First-principles data

We ran r²SCAN on the (0001) MoB$_{2}$P$_{4}$ surface (No. 160) (remark: may be polar) and found that its surface energy is 1.90 J/m².